Simulation summary

formula & space group & case & functional & result & observed \\
\hline
wurtzite indium nitride & - & - & r²SCAN+rVV10 & density ρ 6.92 g/cm³; signed distance to the hull of all other phases (positive above) -127 meV/atom; cohesion energy 3.87 eV atom⁻¹ & density 6810 kg/m³ (wurtzite, 300 K), cohesive energy 3.86 eV per atom (heats of formation) \\
SmCu4Al8 intermetallic & I4/mmm, #139 & - & BEEF-vdW & density ρ 5.08 g/cm³; total DOS at the Fermi energy 0.26 per eV per atom & - \\
Rb$_2$SiP$_2$ & Ibam & - & r²SCAN+rVV10 & density ρ 2.97 g/cm³; signed distance to the hull of all other phases (positive above) -106 meV/atom; cohesion energy 3.32 eV atom⁻¹ & - \\
Ag$_2$MgF$_4$ & I4/mmm & - & rev-vdW-DF2 & density ρ 5.55 g/cm³; signed distance to the hull of all other phases (positive above) 39 meV/atom & - \\
arsenic oxychloride & P2$_1$/c & - & DFT-r2SCAN & density ρ 3.37 g/cm³; signed distance to the hull of all other phases (positive above) 48 meV/atom; cohesion energy 3.38 eV atom⁻¹ & - \\
hafnium disilicide & Pmmn & - & DFT-r2SCAN & density ρ 7.97 g/cm³; signed distance to the hull of all other phases (positive above) 46 meV/atom; cohesion energy 5.76 eV atom⁻¹; total DOS at the Fermi energy 0.26 per eV per atom & HfSi2 (Cmcm): density 8.03 g/cm³ (theoretical density) \\
3R-copper gallium oxide & - & - & DFT-r2SCAN & density ρ 6.30 g/cm³; signed distance to the hull of all other phases (positive above) -12 meV/atom; cohesion energy 4.61 eV atom⁻¹ & density 6.034 g/cm³ (X-ray) \\
YAgS$_2$ & Pnma & - & r²SCAN+rVV10 & density ρ 4.83 g/cm³; signed distance to the hull of all other phases (positive above) -9 meV/atom; cohesion energy 4.98 eV atom⁻¹ & - \\
LaScSi & P4/nmm & - & DFT-PBE & density ρ 4.63 g/cm³; signed distance to the hull of all other phases (positive above) 19 meV/atom; cohesion energy 4.91 eV atom⁻¹; total DOS at the Fermi energy 1.03 per eV per atom & - \\
RhGeTe & Pbca & - & r²SCAN+rVV10 & density ρ 8.55 g/cm³; signed distance to the hull of all other phases (positive above) -106 meV/atom; cohesion energy 4.67 eV atom⁻¹ & - \\
NiThN$_2$ & P$\bar{4}$2$_1$m & - & DFT-r2SCAN & density ρ 10.29 g/cm³; signed distance to the hull of all other phases (positive above) 24 meV/atom; cohesion energy 6.11 eV atom⁻¹; total DOS at the Fermi energy 0.18 per eV per atom & - \\
thulium nitride & Fm$\bar{3}$m & - & DFT-r2SCAN & density ρ 11.07 g/cm³; signed distance to the hull of all other phases (positive above) -361 meV/atom & density 10.84 g/cm³ (cubic, theoretical (fully dense) density) \\
thorium diarsenide & Pnma & - & r²SCAN+rVV10 & density ρ 8.81 g/cm³; signed distance to the hull of all other phases (positive above) -19 meV/atom; cohesion energy 5.42 eV atom⁻¹; total DOS at the Fermi energy 0.06 per eV per atom & - \\
ScAlTeO$_6$ & P312 & - & DFT (LDA) & density ρ 5.19 g/cm³ & - \\
RbSiHS & P21/m & - & r²SCAN+rVV10 & density ρ 2.66 g/cm³; signed distance to the hull of all other phases (positive above) 29 meV/atom; cohesion energy 3.52 eV atom⁻¹ & - \\
Nb$_2$Pb$_2$C & P$\bar{3}$m1 & - & DFT-r2SCAN & density ρ 9.86 g/cm³; cohesion energy 5.47 eV atom⁻¹; total DOS at the Fermi energy 0.527 per eV per atom & - \\
Mg$_4$PdPt$_4$ & I4/mmm & - & DFT-r2SCAN & density ρ 11.76 g/cm³; cohesion energy 4.50 eV atom⁻¹; total DOS at the Fermi energy 0.284 per eV per atom & - \\
LaIn$_3$ & Pm$\bar{3}$m & - & DFT-r2SCAN & density ρ 7.41 g/cm³; cohesion energy 3.37 eV atom⁻¹; total DOS at the Fermi energy 0.58 per eV per atom & - \\
TaSn$_2$ & Fddd & - & DFT-r2SCAN & density ρ 10.36 g/cm³; signed distance to the hull of all other phases (positive above) 47 meV/atom; cohesion energy 4.82 eV atom⁻¹; total DOS at the Fermi energy 0.51 per eV per atom & - \\
Li$_7$Mg$_2$Ga$_7$O$_{16}$ & Pc & - & DFT-r2SCAN & density ρ 4.00 g/cm³; signed distance to the hull of all other phases (positive above) 14 meV/atom; cohesion energy 4.77 eV atom⁻¹ & - \\
Sc3InO & Pm-3m & - & DFT-r2SCAN & density ρ 5.06 g/cm³; signed distance to the hull of all other phases (positive above) -25 meV/atom; cohesion energy 5.08 eV atom⁻¹; total DOS at the Fermi energy 0.65 per eV per atom & - \\
niobium trisulfide & P$\bar{1}$ & no spin & DFT-PBE & density ρ 3.58 g/cm³; cohesion energy 4.84 eV atom⁻¹ & NbS3 (distorted ZrSe3 type, P-1): density 4.143 g/cm³ \\
ThIr$_5$ & P6/mmm & - & r²SCAN+rVV10 & density ρ 18.92 g/cm³; signed distance to the hull of all other phases (positive above) 40 meV/atom; cohesion energy 7.84 eV atom⁻¹; total DOS at the Fermi energy 0.99 per eV per atom & - \\
platinum ditelluride & P$\bar{3}$m1 & - & vdW-DF-cx & density ρ 10.18 g/cm³; signed distance to the hull of all other phases (positive above) -74 meV/atom; total DOS at the Fermi energy 0.46 per eV per atom & density 10.16 g/cm³ (moncheite) \\